Relaxed structures from a DFT study of O on Si's site at the triple Shockley stacking fault (5,3) on (0001) in SiC (P63mc); 4H polytype

They can include metastable forms, forms that only their symmetry keeps from distorting, and reference structures, such as a clean host or a free molecule. Many lattices were held, and may come from another functional. Learned potentials proposed many of the starting structures, and made any amorphous part.

A periodic cell with the fault and a point defect at one site (144 C, 1 O and 143 Si atoms), relaxed in r2SCAN:
288
Lattice="9.2277 -5.3276 0 0 10.6552 0 -1.538 -0.8879 30.1988" pbc="T T T"
Si 9.225 -5.308 0.016
Si 4.61 -2.639 0.015
Si 7.691 -2.647 0.01
Si 6.154 0.019 0.016
Si 1.53 2.695 0.006
Si 4.622 2.695 0.006
Si 7.688 2.68 0.01
Si 0.003 5.349 0.008
Si 3.076 5.348 0.002
Si 6.148 5.349 0.008
Si 1.542 8.016 0.015
Si 3.076 0.071 0.075
C 1.362 2.771 1.834
C 4.789 2.771 1.834
C 7.674 -2.654 1.903
C 4.605 -2.643 1.907
C -0.006 0.007 1.91
C 6.158 0.007 1.909
C 7.705 2.674 1.903
C 3.076 5.348 1.895
C -0.001 5.355 1.899
C 6.153 5.355 1.899
C 1.547 8.012 1.907
C 3.076 0.044 2.046
Si 6.145 -3.538 2.528
Si 7.699 -0.883 2.524
Si -0.012 1.777 2.529
Si 6.163 1.777 2.529
Si 7.681 4.445 2.524
Si 1.544 4.456 2.518
Si 4.608 4.455 2.518
Si 0.006 7.117 2.528
Si 3.076 7.115 2.527
Si 1.512 -0.883 2.561
Si 4.64 -0.883 2.561
O 3.075 1.475 2.752
C 3.075 1.648 4.34
C 6.15 -3.572 4.415
C 1.521 -0.925 4.432
C 4.631 -0.925 4.432
C 7.694 -0.906 4.412
C -0.005 1.756 4.413
C 6.156 1.756 4.413
C 1.539 4.42 4.398
C 4.613 4.42 4.399
C 7.685 4.421 4.412
C 0.001 7.083 4.415
C 3.076 7.088 4.412
Si 7.685 -4.461 5.043
Si 1.512 0.842 5.037
Si 4.639 0.842 5.037
Si 7.694 0.867 5.043
Si 0.003 3.531 5.037
Si 3.076 3.502 4.961
Si 6.148 3.531 5.037
Si 1.542 6.194 5.041
Si 4.609 6.194 5.041
Si 3.076 -1.799 5.05
Si 6.164 -1.804 5.053
Si -0.013 8.851 5.053
C 7.689 -4.461 6.935
C 3.075 -1.798 6.939
C 6.155 -1.799 6.942
C 1.538 0.866 6.928
C 4.613 0.866 6.928
C 7.69 0.866 6.935
C -0.001 3.531 6.929
C 3.076 3.505 6.883
C 6.152 3.531 6.929
C 1.54 6.192 6.932
C 4.612 6.192 6.932
C -0.004 8.856 6.941
Si 3.075 1.75 7.55
Si 1.543 4.41 7.54
Si 4.609 4.41 7.54
Si 6.151 -3.575 7.562
Si 1.536 -0.911 7.56
Si 4.615 -0.911 7.56
Si 7.692 -0.909 7.561
Si -0.001 1.757 7.557
Si 6.152 1.757 7.557
Si 7.687 4.419 7.561
Si 0 7.08 7.562
Si 3.076 7.081 7.561
C 6.15 -3.571 9.447
C 1.537 -0.905 9.446
C 4.614 -0.905 9.446
C 7.691 -0.906 9.447
C 0 1.758 9.443
C 3.075 1.757 9.438
C 6.151 1.758 9.443
C 1.543 4.418 9.433
C 4.608 4.418 9.433
C 7.688 4.421 9.447
C 0.001 7.084 9.447
C 3.076 7.085 9.446
Si 4.613 -2.681 10.074
Si 7.689 -2.682 10.073
Si -0.002 -0.017 10.073
Si 3.075 -0.017 10.071
Si 6.153 -0.017 10.073
Si 1.539 2.646 10.069
Si 4.612 2.646 10.069
Si 7.689 2.646 10.073
Si 0.004 5.308 10.069
Si 3.076 5.309 10.068
Si 6.148 5.308 10.069
Si 1.538 7.974 10.074
C 4.613 -2.676 11.961
C 7.689 -2.678 11.96
C -0.001 -0.013 11.96
C 3.076 -0.013 11.959
C 6.152 -0.013 11.96
C 7.689 2.65 11.96
C 1.538 2.651 11.957
C 4.613 2.651 11.957
C 0.002 5.313 11.958
C 3.076 5.314 11.957
C 6.149 5.313 11.958
C 1.538 7.979 11.96
Si 7.688 -4.453 12.586
Si 3.075 -1.788 12.587
Si 6.152 -1.788 12.588
Si 1.537 0.876 12.587
Si 4.614 0.876 12.587
Si 7.691 0.875 12.586
Si 0 3.539 12.587
Si 3.076 3.539 12.586
Si 6.151 3.539 12.586
Si 1.538 6.203 12.586
Si 4.613 6.203 12.586
Si -0.001 8.867 12.588
C 7.689 -4.448 14.474
C 3.076 -1.784 14.475
C 6.152 -1.784 14.475
C 1.538 0.88 14.474
C 4.614 0.88 14.474
C 7.69 0.879 14.474
C 0 3.543 14.474
C 3.076 3.544 14.474
C 6.151 3.543 14.474
C 1.538 6.207 14.474
C 4.613 6.207 14.474
C 0 8.871 14.475
Si 6.151 -3.559 15.102
Si 1.537 -0.895 15.102
Si 4.614 -0.895 15.102
Si 7.69 -0.896 15.102
Si -0.001 1.768 15.102
Si 3.076 1.769 15.102
Si 6.152 1.768 15.102
Si 1.538 4.432 15.102
Si 4.613 4.432 15.102
Si 7.689 4.432 15.102
Si 0 7.096 15.102
Si 3.076 7.096 15.102
C 6.151 -3.555 16.989
C 1.538 -0.891 16.989
C 4.613 -0.891 16.989
C 7.69 -0.891 16.989
C -0.001 1.773 16.989
C 3.076 1.773 16.989
C 6.152 1.773 16.989
C 1.538 4.437 16.989
C 4.614 4.437 16.989
C 7.689 4.437 16.989
C 0 7.1 16.989
C 3.076 7.101 16.989
Si 4.614 -2.666 17.622
Si 7.689 -2.666 17.621
Si 0 -0.002 17.622
Si 3.076 -0.002 17.622
Si 6.152 -0.002 17.621
Si 1.538 2.662 17.621
Si 4.614 2.662 17.621
Si 7.69 2.662 17.621
Si 0 5.325 17.622
Si 3.076 5.325 17.621
Si 6.152 5.325 17.622
Si 1.538 7.989 17.621
C 4.614 -2.661 19.514
C 7.69 -2.661 19.514
C 0 0.002 19.514
C 3.076 0.003 19.514
C 6.152 0.003 19.514
C 1.538 2.667 19.514
C 4.614 2.667 19.514
C 7.69 2.666 19.514
C 0 5.33 19.515
C 3.076 5.33 19.514
C 6.152 5.33 19.514
C 1.538 7.994 19.514
Si 6.152 -3.548 20.141
Si 1.538 -0.885 20.14
Si 4.614 -0.885 20.14
Si 7.69 -0.884 20.141
Si 0 1.779 20.14
Si 3.076 1.779 20.14
Si 6.152 1.779 20.14
Si 1.538 4.443 20.14
Si 4.614 4.443 20.141
Si 7.69 4.443 20.141
Si 0 7.107 20.14
Si 3.076 7.107 20.14
C 6.153 -3.544 22.028
C 1.538 -0.88 22.028
C 4.614 -0.88 22.028
C 7.69 -0.879 22.028
C 0.001 1.784 22.027
C 3.076 1.784 22.027
C 6.152 1.784 22.027
C 1.538 4.448 22.028
C 4.615 4.448 22.028
C 7.691 4.447 22.028
C 0 7.112 22.027
C 3.077 7.112 22.027
Si 7.691 -4.431 22.656
Si 3.076 -1.767 22.656
Si 6.152 -1.767 22.656
Si 1.538 0.896 22.655
Si 4.614 0.897 22.656
Si 7.69 0.898 22.656
Si 0 3.561 22.655
Si 3.077 3.561 22.655
Si 6.153 3.56 22.656
Si 1.539 6.225 22.655
Si 4.614 6.226 22.656
Si 0.001 8.888 22.656
C 7.691 -4.428 24.543
C 3.075 -1.762 24.544
C 6.151 -1.763 24.543
C 1.538 0.9 24.542
C 4.614 0.9 24.543
C 7.691 0.903 24.543
C 0 3.565 24.541
C 3.077 3.565 24.541
C 6.153 3.564 24.543
C 1.538 6.231 24.542
C 4.614 6.231 24.543
C 0.001 8.893 24.544
Si 7.689 -2.65 25.174
Si 4.612 -2.648 25.179
Si 0.001 0.013 25.176
Si 3.076 0.013 25.176
Si 6.154 0.014 25.174
Si 1.538 2.677 25.173
Si 4.615 2.677 25.174
Si 7.693 2.68 25.179
Si 0.001 5.343 25.172
Si 3.076 5.343 25.173
Si 6.151 5.341 25.174
Si 1.538 8.007 25.179
C 4.608 -2.641 27.076
C 7.689 -2.648 27.065
C 0.002 0.018 27.071
C 3.075 0.018 27.071
C 6.156 0.017 27.065
C 1.538 2.68 27.064
C 4.615 2.68 27.066
C 7.696 2.686 27.076
C 0.001 5.348 27.063
C 3.075 5.348 27.063
C 6.148 5.345 27.064
C 1.538 8.012 27.075
Si 7.687 -4.425 27.689
Si 3.069 -1.751 27.71
Si 6.153 -1.758 27.694
Si 1.538 0.907 27.695
Si 4.617 0.903 27.689
Si 7.693 0.907 27.693
Si 0.001 3.572 27.685
Si 3.075 3.572 27.685
Si 6.151 3.57 27.694
Si 1.538 6.234 27.693
Si 4.611 6.235 27.693
Si 0.008 8.904 27.71
C 7.685 -4.427 29.569
C 6.154 -1.757 29.58
C 0.015 -1.741 29.611
C 3.061 -1.741 29.611
C 1.538 0.924 29.595
C 4.618 0.9 29.569
C 7.694 0.912 29.578
C 0.002 3.58 29.564
C 3.074 3.581 29.564
C 6.15 3.571 29.58
C 1.538 6.24 29.579
C 4.61 6.24 29.577

A periodic cell with the fault and a point defect at one site (144 C, 1 O and 143 Si atoms), relaxed in r2SCAN:
288
Lattice="9.2277 -5.3276 0 0 10.6552 0 -1.538 -0.8879 30.1988" pbc="T T T"
Si 4.607 -2.652 0.008
Si 7.69 -2.663 0.003
Si 6.15 0.007 0.005
Si 4.628 2.672 0.003
Si 7.687 2.656 0.008
Si 0.006 5.316 0.008
Si 3.08 5.323 0.005
Si 6.143 5.33 0.008
Si 9.215 5.321 0.002
Si 1.538 7.992 0.003
C 4.789 2.765 1.833
C 7.702 -2.659 1.898
C 4.591 -2.608 1.902
C -0.03 -0.017 1.896
C 6.157 0.009 1.899
C 2.975 0.104 1.883
C 1.577 2.526 1.883
C 7.714 2.647 1.902
C 0.037 5.281 1.902
C 3.086 5.328 1.899
C 6.149 5.358 1.902
C 1.548 8 1.898
O 2.801 1.617 2.368
Si 6.145 -3.521 2.526
Si 1.498 -0.882 2.533
Si 7.698 -0.89 2.527
Si 4.589 -0.803 2.534
Si -0.015 1.739 2.533
Si 6.158 1.777 2.534
Si 1.598 4.376 2.534
Si 4.618 4.445 2.534
Si 7.671 4.43 2.525
Si 0.023 7.083 2.526
Si 3.078 7.112 2.527
C 6.15 -3.542 4.41
C 1.531 -0.887 4.413
C 4.608 -0.874 4.413
C 7.694 -0.887 4.412
C -0.003 1.77 4.413
C 6.162 1.776 4.419
C 1.547 4.429 4.413
C 4.619 4.449 4.419
C 7.685 4.437 4.412
C 0.007 7.098 4.41
C 3.078 7.108 4.412
C 3.075 1.776 4.625
Si 7.684 -4.44 5.044
Si 3.073 -1.77 5.044
Si 6.151 -1.769 5.041
Si 4.629 0.892 5.05
Si 7.696 0.888 5.046
Si 0.003 3.547 5.044
Si 3.087 3.564 5.05
Si 6.151 3.552 5.049
Si 1.543 6.212 5.041
Si 4.616 6.222 5.046
Si -0.004 8.875 5.044
Si 1.526 0.881 5.056
C 7.687 -4.439 6.936
C 3.075 -1.773 6.937
C 6.152 -1.774 6.934
C 7.694 0.887 6.938
C 0.002 3.55 6.937
C 6.152 3.552 6.941
C 1.54 6.215 6.935
C 4.615 6.219 6.938
C -0.002 8.877 6.936
C 1.527 0.882 6.954
C 4.624 0.886 6.952
C 3.079 3.561 6.953
Si 6.151 -3.549 7.562
Si 1.535 -0.891 7.568
Si 4.615 -0.889 7.565
Si 7.691 -0.888 7.562
Si -0.004 1.775 7.568
Si 3.076 1.776 7.558
Si 6.157 1.776 7.568
Si 1.538 4.441 7.566
Si 4.617 4.444 7.568
Si 7.69 4.44 7.563
Si 0.002 7.102 7.562
Si 3.076 7.104 7.562
C 6.152 -3.551 9.449
C 7.689 -0.888 9.449
C 3.076 1.776 9.449
C 0.001 7.103 9.449
C 3.075 7.103 9.449
C 1.537 -0.891 9.453
C 4.613 -0.889 9.452
C -0.002 1.777 9.453
C 6.154 1.777 9.453
C 1.537 4.44 9.452
C 4.616 4.441 9.453
C 7.691 4.44 9.45
Si 4.613 -2.665 10.077
Si 7.689 -2.663 10.078
Si 0 0 10.078
Si 3.075 0 10.077
Si 6.151 0 10.077
Si 1.538 2.663 10.077
Si 4.613 2.663 10.077
Si 7.691 2.664 10.078
Si -0.001 5.327 10.077
Si 3.076 5.327 10.077
Si 6.153 5.328 10.078
Si 1.538 7.99 10.078
C 4.613 -2.665 11.964
C 7.689 -2.664 11.965
C 0 -0.001 11.965
C 3.075 -0.001 11.964
C 6.151 -0.001 11.964
C 1.537 2.663 11.964
C 4.613 2.663 11.964
C 7.69 2.663 11.964
C -0.001 5.327 11.964
C 3.075 5.327 11.964
C 6.152 5.327 11.965
C 1.537 7.99 11.965
Si 7.689 -4.44 12.591
Si 3.075 -1.777 12.59
Si 6.151 -1.777 12.591
Si 1.538 0.887 12.59
Si 4.613 0.887 12.59
Si 7.689 0.887 12.59
Si -0.001 3.551 12.59
Si 3.075 3.551 12.59
Si 6.151 3.551 12.59
Si 1.537 6.214 12.591
Si 4.613 6.214 12.591
Si 0 8.878 12.591
C 7.689 -4.441 14.478
C 3.075 -1.777 14.478
C 6.151 -1.777 14.478
C 1.537 0.887 14.478
C 4.613 0.887 14.477
C 7.689 0.887 14.478
C -0.001 3.55 14.478
C 3.075 3.551 14.477
C 6.151 3.551 14.477
C 1.537 6.214 14.478
C 4.613 6.214 14.478
C -0.001 8.878 14.478
Si 6.151 -3.553 15.103
Si 1.537 -0.889 15.103
Si 4.613 -0.889 15.103
Si 7.689 -0.889 15.103
Si -0.001 1.774 15.103
Si 3.075 1.775 15.103
Si 6.151 1.775 15.103
Si 1.537 4.438 15.103
Si 4.613 4.438 15.103
Si 7.689 4.438 15.103
Si -0.001 7.102 15.103
Si 3.075 7.102 15.103
C 6.151 -3.553 16.99
C 1.537 -0.889 16.99
C 4.613 -0.89 16.99
C 7.689 -0.89 16.99
C -0.001 1.774 16.99
C 3.075 1.774 16.99
C 6.151 1.774 16.99
C 1.537 4.438 16.99
C 4.613 4.438 16.99
C 7.689 4.438 16.99
C -0.001 7.102 16.99
C 3.075 7.102 16.99
Si 4.613 -2.665 17.62
Si 7.689 -2.665 17.62
Si -0.001 -0.002 17.621
Si 3.075 -0.002 17.621
Si 6.151 -0.002 17.62
Si 1.537 2.662 17.621
Si 4.613 2.662 17.62
Si 7.689 2.662 17.62
Si -0.001 5.326 17.621
Si 3.075 5.326 17.62
Si 6.151 5.326 17.621
Si 1.537 7.99 17.62
C 4.613 -2.665 19.513
C 7.689 -2.665 19.513
C -0.001 -0.001 19.513
C 3.075 -0.001 19.513
C 6.151 -0.001 19.512
C 1.537 2.663 19.513
C 4.613 2.662 19.513
C 7.689 2.663 19.513
C -0.001 5.326 19.513
C 3.075 5.326 19.513
C 6.151 5.326 19.513
C 1.537 7.99 19.512
Si 6.151 -3.553 20.137
Si 1.537 -0.889 20.137
Si 4.613 -0.89 20.137
Si 7.689 -0.889 20.137
Si -0.001 1.775 20.137
Si 3.075 1.775 20.137
Si 6.151 1.775 20.137
Si 1.537 4.438 20.137
Si 4.613 4.438 20.137
Si 7.689 4.438 20.137
Si -0.001 7.102 20.137
Si 3.075 7.102 20.137
C 6.151 -3.553 22.023
C 1.537 -0.89 22.023
C 4.613 -0.89 22.023
C 7.688 -0.889 22.023
C -0.001 1.775 22.023
C 3.075 1.775 22.023
C 6.151 1.775 22.023
C 1.537 4.439 22.023
C 4.613 4.439 22.023
C 7.689 4.439 22.023
C -0.001 7.102 22.023
C 3.075 7.102 22.023
Si 3.075 -1.778 22.65
Si 1.537 0.887 22.648
Si 4.613 0.887 22.649
Si 7.689 0.887 22.65
Si -0.002 3.551 22.649
Si 3.075 3.551 22.649
Si 6.151 3.551 22.649
Si 1.536 6.214 22.65
Si 4.613 6.215 22.65
Si -0.001 8.878 22.65
Si 7.688 -4.441 22.65
Si 6.15 -1.777 22.65
C 7.687 -4.441 24.537
C 3.074 -1.778 24.536
C 6.15 -1.778 24.537
C 1.537 0.887 24.534
C 4.613 0.886 24.535
C 7.689 0.886 24.536
C -0.002 3.551 24.536
C 3.075 3.552 24.535
C 6.15 3.551 24.536
C 1.536 6.215 24.537
C 4.612 6.215 24.537
C -0.002 8.878 24.537
Si 4.612 -2.664 25.169
Si 7.688 -2.665 25.168
Si -0.002 -0.001 25.165
Si 3.075 -0.002 25.164
Si 6.152 -0.002 25.167
Si 1.536 2.664 25.164
Si 4.612 2.663 25.166
Si 7.687 2.662 25.168
Si -0.001 5.326 25.169
Si 3.074 5.328 25.167
Si 6.149 5.326 25.168
Si 1.536 7.99 25.168
C 4.611 -2.663 27.064
C 7.688 -2.666 27.062
C -0.001 0 27.058
C 3.076 -0.001 27.054
C 6.153 -0.002 27.058
C 1.537 2.665 27.054
C 4.611 2.662 27.056
C 7.685 2.661 27.061
C 0 5.324 27.064
C 3.075 5.33 27.057
C 6.147 5.326 27.061
C 1.535 7.991 27.062
Si 7.686 -4.444 27.681
Si 3.072 -1.773 27.686
Si 6.15 -1.776 27.687
Si 1.542 0.89 27.67
Si 4.615 0.885 27.679
Si 7.689 0.884 27.688
Si 0 3.547 27.686
Si 6.146 3.549 27.686
Si 3.074 3.555 27.679
Si 1.537 6.215 27.687
Si 4.61 6.217 27.688
Si -0.006 8.878 27.681
C 7.685 -4.447 29.565
C 3.066 -1.766 29.578
C 6.151 -1.776 29.574
C 1.55 0.895 29.556
C 4.618 0.883 29.557
C 7.692 0.882 29.577
C 0.003 3.539 29.578
C 6.142 3.547 29.574
C 3.073 3.559 29.557
C 1.537 6.216 29.574
C 4.609 6.221 29.577
C -0.009 8.88 29.565
Si 1.52 -0.864 30.179
Si 0.011 1.749 30.179

A periodic cell with the fault and a point defect at one site (144 C, 1 O and 143 Si atoms), relaxed in r2SCAN:
288
Lattice="9.2277 -5.3276 0 0 10.6552 0 -1.538 -0.8879 30.1988" pbc="T T T"
Si 4.605 -2.658 0.014
Si 7.673 -2.666 0.005
Si 3.085 0.022 0.048
Si 6.14 0.001 0.011
Si 9.22 -0.003 0.007
Si 1.545 2.674 0.004
Si 4.613 2.673 0.007
Si 7.685 2.654 0.004
Si 3.069 5.338 0.011
Si 6.145 5.344 0.005
Si 1.524 7.973 0.048
O 0.271 -0.156 0.221
C 0.108 -0.061 1.832
C 4.629 -2.672 1.907
C 7.707 -2.68 1.892
C 3.114 -0.002 1.926
C 6.171 -0.012 1.903
C 7.705 2.64 1.89
C 1.567 2.663 1.891
C 4.633 2.658 1.9
C 0.015 5.315 1.9
C 3.096 5.318 1.903
C 6.175 5.322 1.892
C 1.56 7.961 1.926
Si 6.171 -3.562 2.524
Si 1.604 -0.926 2.543
Si 4.644 -0.898 2.536
Si 7.709 -0.903 2.521
Si 0.037 1.758 2.46
Si 3.098 1.775 2.532
Si 6.168 1.764 2.522
Si 1.557 4.433 2.522
Si 4.637 4.432 2.521
Si 7.724 4.417 2.46
Si 0.013 7.086 2.532
Si 3.1 7.084 2.536
C 6.172 -3.562 4.408
C 1.565 -0.902 4.417
C 4.637 -0.899 4.419
C 7.709 -0.902 4.407
C 0.024 1.747 4.37
C 3.097 1.769 4.414
C 6.173 1.765 4.408
C 1.559 4.429 4.408
C 4.637 4.431 4.407
C 7.728 4.434 4.37
C 0.017 7.09 4.414
C 3.098 7.09 4.419
Si 7.714 -4.453 5.022
Si 6.174 -1.788 5.044
Si 1.559 0.877 5.035
Si 4.635 0.88 5.044
Si 7.708 0.874 5.042
Si 0.021 3.532 5.024
Si 3.098 3.544 5.042
Si 6.18 3.545 5.024
Si 1.556 6.203 5.044
Si 4.637 6.204 5.044
Si 0.021 8.868 5.035
Si 3.102 -1.79 5.051
C 7.709 -4.45 6.921
C 3.094 -1.785 6.939
C 6.169 -1.786 6.935
C 1.554 0.88 6.929
C 4.631 0.88 6.935
C 7.706 0.877 6.933
C 0.018 3.537 6.922
C 3.095 3.545 6.933
C 6.174 3.545 6.922
C 1.554 6.206 6.935
C 4.632 6.207 6.935
C 0.016 8.871 6.929
Si 6.171 -3.562 7.556
Si 1.553 -0.896 7.557
Si 4.632 -0.896 7.561
Si 7.708 -0.899 7.556
Si 0.016 1.765 7.554
Si 3.092 1.768 7.558
Si 6.17 1.769 7.556
Si 1.554 4.429 7.556
Si 4.633 4.431 7.556
Si 7.708 4.433 7.554
Si 0.016 7.095 7.558
Si 3.093 7.094 7.561
C 6.166 -3.558 9.444
C 1.55 -0.894 9.445
C 4.627 -0.894 9.447
C 7.704 -0.895 9.444
C 0.012 1.769 9.442
C 3.088 1.77 9.445
C 6.165 1.772 9.443
C 1.55 4.433 9.443
C 4.628 4.433 9.444
C 7.702 4.434 9.442
C 0.012 7.098 9.445
C 3.089 7.097 9.447
Si 4.627 -2.67 10.073
Si 7.702 -2.67 10.072
Si 0.011 -0.005 10.072
Si 3.087 -0.005 10.073
Si 6.165 -0.005 10.072
Si 1.549 2.658 10.072
Si 4.626 2.658 10.072
Si 7.702 2.659 10.072
Si 0.012 5.322 10.072
Si 3.088 5.321 10.072
Si 6.164 5.322 10.072
Si 1.55 7.986 10.073
C 4.622 -2.667 11.961
C 7.698 -2.667 11.96
C 0.008 -0.003 11.96
C 3.084 -0.003 11.96
C 6.16 -0.003 11.96
C 1.545 2.66 11.96
C 4.622 2.66 11.96
C 7.698 2.661 11.96
C 0.008 5.325 11.96
C 3.084 5.324 11.96
C 6.16 5.324 11.96
C 1.546 7.988 11.961
Si 7.697 -4.443 12.588
Si 3.083 -1.779 12.588
Si 6.159 -1.778 12.588
Si 1.545 0.885 12.588
Si 4.621 0.885 12.588
Si 7.697 0.885 12.588
Si 0.007 3.549 12.588
Si 3.083 3.549 12.588
Si 6.159 3.549 12.588
Si 1.545 6.212 12.588
Si 4.621 6.212 12.588
Si 0.007 8.877 12.588
C 7.692 -4.44 14.476
C 3.079 -1.776 14.476
C 6.155 -1.776 14.476
C 1.541 0.887 14.476
C 4.617 0.887 14.476
C 7.692 0.888 14.476
C 0.003 3.551 14.476
C 3.079 3.551 14.476
C 6.154 3.551 14.476
C 1.541 6.215 14.476
C 4.617 6.215 14.476
C 0.003 8.879 14.476
Si 6.154 -3.552 15.103
Si 1.54 -0.888 15.103
Si 4.616 -0.888 15.103
Si 7.692 -0.888 15.103
Si 0.002 1.776 15.103
Si 3.078 1.776 15.103
Si 6.154 1.776 15.103
Si 1.54 4.439 15.103
Si 4.616 4.439 15.103
Si 7.692 4.439 15.103
Si 0.002 7.103 15.103
Si 3.078 7.103 15.103
C 6.149 -3.55 16.99
C 1.535 -0.886 16.99
C 4.611 -0.886 16.991
C 7.687 -0.886 16.99
C -0.003 1.778 16.991
C 3.073 1.778 16.99
C 6.149 1.778 16.991
C 1.535 4.442 16.99
C 4.611 4.442 16.99
C 7.687 4.441 16.99
C -0.003 7.105 16.99
C 3.073 7.106 16.99
Si 4.61 -2.662 17.623
Si 7.686 -2.661 17.623
Si -0.003 0.002 17.623
Si 3.072 0.002 17.623
Si 6.148 0.002 17.623
Si 1.534 2.667 17.623
Si 4.61 2.666 17.623
Si 7.686 2.666 17.623
Si -0.004 5.33 17.623
Si 3.073 5.33 17.623
Si 6.149 5.33 17.623
Si 1.534 7.994 17.623
C 4.606 -2.659 19.516
C 7.682 -2.659 19.516
C -0.008 0.005 19.516
C 3.067 0.005 19.516
C 6.143 0.005 19.516
C 1.53 2.67 19.516
C 4.606 2.669 19.516
C 7.682 2.669 19.516
C -0.008 5.333 19.516
C 3.069 5.333 19.516
C 6.144 5.332 19.516
C 1.53 7.996 19.516
Si 6.144 -3.547 20.141
Si 1.529 -0.883 20.143
Si 4.604 -0.883 20.142
Si 7.681 -0.882 20.142
Si -0.008 1.781 20.142
Si 3.067 1.781 20.142
Si 6.143 1.781 20.142
Si 1.53 4.447 20.142
Si 4.606 4.445 20.141
Si 7.682 4.445 20.142
Si -0.008 7.109 20.143
Si 3.067 7.109 20.143
C 6.14 -3.544 22.028
C 1.524 -0.88 22.031
C 4.598 -0.882 22.029
C 7.676 -0.879 22.029
C -0.012 1.784 22.028
C 3.062 1.784 22.029
C 6.139 1.783 22.028
C 4.601 4.447 22.029
C 7.678 4.447 22.029
C 1.525 4.451 22.029
C -0.013 7.112 22.031
C 3.063 7.112 22.03
Si 7.677 -4.432 22.656
Si 3.059 -1.769 22.661
Si 6.137 -1.767 22.655
Si 1.523 0.896 22.658
Si 4.6 0.895 22.655
Si 7.676 0.897 22.658
Si -0.013 3.561 22.655
Si 3.061 3.561 22.655
Si 6.139 3.559 22.656
Si 1.524 6.228 22.661
Si 4.6 6.224 22.656
Si -0.014 8.888 22.659
C 7.674 -4.429 24.543
C 6.132 -1.764 24.54
C 1.52 0.896 24.546
C 4.596 0.895 24.54
C 7.674 0.9 24.546
C -0.015 3.564 24.54
C 3.056 3.564 24.54
C 6.135 3.561 24.542
C 4.596 6.226 24.541
C -0.02 8.891 24.548
C 3.052 -1.768 24.553
C 1.52 6.233 24.553
Si 4.594 -2.653 25.176
Si 7.672 -2.649 25.167
Si -0.019 0.008 25.182
Si 3.058 0.009 25.177
Si 6.135 0.011 25.174
Si 1.52 2.673 25.175
Si 4.593 2.673 25.166
Si 7.673 2.677 25.182
Si -0.017 5.339 25.177
Si 3.057 5.34 25.176
Si 6.133 5.339 25.171
Si 1.508 8.009 25.198
C 4.59 -2.652 27.069
C 7.67 -2.641 27.051
C -0.023 0.013 27.08
C 3.057 0.008 27.068
C 6.135 0.013 27.067
C 1.518 2.672 27.067
C 4.584 2.671 27.051
C 7.667 2.677 27.08
C -0.017 5.34 27.068
C 3.054 5.343 27.069
C 6.131 5.34 27.059
C 1.491 8.019 27.114
Si 7.665 -4.428 27.684
Si 3.053 -1.763 27.702
Si 6.133 -1.764 27.69
Si 1.523 0.897 27.697
Si 4.596 0.899 27.69
Si 7.674 0.897 27.696
Si -0.018 3.563 27.69
Si 3.057 3.562 27.69
Si 6.129 3.567 27.684
Si 1.515 6.23 27.702
Si 4.596 6.226 27.69
Si -0.067 8.918 27.755
C 7.683 -4.238 29.509
C 5.974 3.457 29.508
C 3.057 -1.772 29.586
C 6.133 -1.762 29.575
C 1.536 0.893 29.582
C 4.597 0.88 29.575
C 7.685 0.888 29.582
C -0.001 3.571 29.574
C 3.055 3.562 29.575
C 1.525 6.23 29.586
C 4.596 6.226 29.573
C -0.03 8.897 29.715
